Simulation summary

Formula	System	Functional	Remark	Result
OH-terminated α-cristobalite SiO<sub>2</sub>(101) with 4.9 OH nm⁻² as single silanols	reaction O-AlH2(NEtMe2)* + NH3 → O-AlH(NH2)(NEtMe2)* + H2 (co-reactant's ligand exchange; following O-H* + AlH3(NEtMe2) → O-AlH2(NEtMe2)* + H2; the grafted Al is bonded to one O of the surface), 1.63 nm² cell	r²SCAN+rVV10	-	highest occupied level of the slab relative to the vacuum level after the reaction and removal of any gaseous product -6.07 eV; vacuum-aligned lowest empty level of the slab after reaction and purge of any gaseous product -0.71 eV; outward dipole of the supercell after the reaction and removal of any gaseous by-product, minus that of the pre-reaction surface 0.25 e Å
silicon (111) with a full monolayer of OH, one on each top-layer atom	etch step (*Si)3Si(OH) + H2O(g) → (*Si)2Si(OH)2 + *SiH (H2O breaking the Si-Si back bond), 1.15 nm² cell	r²SCAN+rVV10	its k-points omit Γ, so the gap may be too wide	vacuum-referenced highest occupied eigenvalue of the slab prior to the step -4.56 eV; lowest unoccupied orbital energy of the initial slab on the absolute vacuum scale -3.26 eV
β-Si<sub>3</sub>N<sub>4</sub>(10-10) with 4.5 × 10¹⁴ NH<sub>2</sub>/cm² and 4.5 × 10¹⁴ NH/cm²	etch step (*N)2Si(OH)2 + H2O(g) + H2O(g) → (*N)Si(OH)3 + *NH + H2O(g) (H2O breaking the Si-N back bond, with a second H2O as the proton's relay; once the site has reacted with 1 H2O), 1.32 nm² cell	r²SCAN+rVV10	-	vacuum-referenced highest occupied eigenvalue of the slab prior to the step -5.21 eV; lowest unoccupied orbital energy of the initial slab on the absolute vacuum scale -0.91 eV; outward dipole moment of the cell at the TS relative to the unreacted surface 0.04 e Å
F-terminated Ge(110) (one F per surface Ge atom)	etch step (*Ge)GeF3 + HF(g) → *GeH + GeF4(g) (HF breaking the last Ge-Ge back bond; once the site has reacted with 2 F2), 1.36 nm² cell	r²SCAN+rVV10	its k-points omit Γ, so the gap may be too wide; may include the relief of strain in an etched pit; other bonds change too	highest occupied energy level of the slab relative to vacuum after the reaction step and removal of any gaseous product -7.57 eV; lowest unoccupied eigenvalue of the reacted slab, referenced to the vacuum level, with no gas-phase products present -5.53 eV